Simulation summary

* atomic O adsorbed on Ru(0001) precovered with 2.9 C2H5 per nm², 1.02 nm² cell: rev-vdW-DF2 (remark: this method missed its lab check on clean surfaces; the search may have missed a lower arrangement of the layer) formation energy relative to H2O(g) and H2(g) -0.60 eV, shift in adsorption energy vs. the clean surface (positive if weaker) 0.04 eV
* cyclo[C(CHCH)CHCHCHCHCH]* on Mo(111): RPBE//rev-vdW-DF2 (remark: the same calculation in rev-vdW-DF2 missed its lab check) formation energy relative to CH4(g) and H2(g) 9.24 eV